Computed values

With r2SCAN, we obtain for AgAuF5 [P-1] an elastic stiffness C45 of -4.8 GPa, an elastic stiffness C46 of 1.6 GPa and an elastic stiffness C56 of 0.8 GPa.
With r2SCAN, we obtain for indium sulfide [Fddd] an elastic stiffness C11 of 94.3 GPa, an elastic stiffness C12 of 31.3 GPa, an elastic stiffness C13 of 27.5 GPa, an elastic stiffness C22 of 95.6 GPa, an elastic stiffness C23 of 28.0 GPa and an elastic stiffness C33 of 99.2 GPa.
Calculations on ScMgCu4Sn2 [P4/mmm] with r2SCAN yield an elastic stiffness C11 of 183 GPa, an elastic stiffness C12 of 38.3 GPa, an elastic stiffness C13 of 85.6 GPa, an elastic stiffness C33 of 122 GPa, an elastic stiffness C44 of 51.4 GPa and an elastic stiffness C66 of 17.5 GPa.
With r2SCAN, we obtain for CaZn2Al4 [Cmmm] an elastic stiffness C44 of 39.6 GPa, an elastic stiffness C55 of 40.5 GPa and an elastic stiffness C66 of 34.6 GPa.